According to rev-vdW-DF2//r²SCAN+rVV10, the reaction Hf(NMe2)4 → C8H23HfN4* + H* (by C-H scission; Hf(NMe2)4 = tetrakis(dimethylamido)hafnium) at a full inhibitor layer of bis(dimethylamino)dimethylsilane (bound by SiMe2(NMe2)2 → SiC6H17N2* + ½ H2; 1.9 per nm²), less one molecule per cell, on clean (0001) facet of Ru (1.57 nm² cell) (remark: not checked against measurements) has a reaction energy before product desorption, relative to the separated reactants of -1.31 eV.
According to rev-vdW-DF2, SiH3OH* dissociation into SiH3* and OH* on Mo(111) (remark: not checked against measurements) has a ΔEr (each adsorbed species calculated separately) of -1.42 eV.